Simulation summary

With r2SCAN meta-GGA, we obtain for rhombohedral CaMn3SiGe3O12 [R-3, #148] (remark: not the ground state) a mean electron effective mass of 0.39 m_e.
Calculations on Lu3CuO6 [P-1] (-1.5% uniaxial strain along [010]) with r2SCAN meta-GGA yield an energy relative to the unstrained cell of 2.945 meV/atom and a uniaxial stress, positive in tension of -4.744 GPa.
With MACE-MPA-0 (machine-learned potential), we obtain for tetragonal Ta3Ir4Ag [P4/mmm, #123] an elastic constant C44 of 78.14 GPa, a Poisson's ratio (Hill average) of 0.340, a longitudinal speed of sound in a polycrystal of 4.122 km/s, a transverse speed of sound in a polycrystal of 2.032 km/s and an elastic Debye temperature of 267.7 K.
With r2SCAN meta-GGA, we obtain for cubic TaRu3 [Pm-3m, #221] a density of states within about 0.2 eV of the Fermi level of 1.049 states/eV per atom, a mean Fermi velocity of 5.102 10⁵ m/s, a shear modulus (Hill average) of 137.3 GPa, a Young's modulus (Hill average) of 357.3 GPa, an elastic constant C11 of 416.6 GPa and an elastic constant C12 of 239.8 GPa.
Calculations on scheelite-type CaMoO4 [I4_1/a, #88] with DFT-LDA yield a mean electron effective mass of 2.92 m_e.
With MACE-MPA-0 (machine-learned potential), we obtain for cubic PbZrS3 [Pm-3m, #221] a longitudinal speed of sound in a polycrystal of 4.290 km/s, a transverse speed of sound in a polycrystal of 2.098 km/s and an elastic Debye temperature of 240.0 K.
Calculations on tetragonal Sc4CoAg3 [P4/mmm, #123] with LDA+SOC yield a calculated band gap of 0.0 eV.
With HSE06 hybrid DFT, we obtain for cubic Fe8Co4PbGe3 [P-43m, #215] a formation energy of 0.0 eV/atom.
With GGA-PBEsol, we obtain for orthorhombic NbCo2Al6 [Fmmm, #69] (lattice parameters set to NbRu2Al6 values) a mean distance to the nearest neighbour of 2.550 Å and a mean distance from the Co site to its 14 nearest neighbours of 2.825 Å.
With GW (G₀W₀@HSE06), we obtain for monoclinic B6P5As [Cm, #8] (strained +3.38% in shear between [001] and [010]) a calculated smallest direct gap of 2.245 eV.
Calculations on rhombohedral ordered Zr0.5Ti0.5PtSi [R3m, #160] with r2SCAN meta-GGA yield a bulk modulus of 172 GPa.
Calculations on wurtzite MgTe [P63mc] (-4.5% uniaxial strain along [11-20]) with r2SCAN meta-GGA yield a hole mass (harmonic mean over directions) of 0.533 m_e, an energy relative to the unstrained cell of 8.777 meV/atom and a uniaxial stress, positive in tension of -1.888 GPa.
With CHGNet 0.3.0 (machine-learned potential), we obtain for tetragonal Sr2FePbO6 [I4/m, #87] (remark: not the ground state; without LO-TO splitting) a highest zone-center phonon frequency of 521 cm-1.
With LAK, we obtain for cubic Ca6TaSO7 [F-43m, #216] (remark: doubtful: it includes the strain energy of another functional's geometry) a formation energy of -3.0 eV/atom.
With HSE06 hybrid DFT, we obtain for tetragonal Cd3NbAu4 [P4/mmm, #123] a formation energy of -0.2 eV/atom.
With mBEEF, we obtain for tetragonal LaYIn2O6 [P4/mmm, #123] a formation energy of -2.3 eV/atom.